Computed values

compound	symmetry	case	method	local spin population from Voronoi analysis [electrons]
monoclinic HfO2	P21/c	Sn on Hf's site next to a vacancy of O, charge -1, spin 1/2, on the O site with 3 Hf at a mean 2.08 Å, about C1 symmetry, nucleus: Hf with 6 O at 2.03 to 2.24 Å, 3.0 Å from the atom with the most spin	r2SCAN on HSE06 geometries	0.130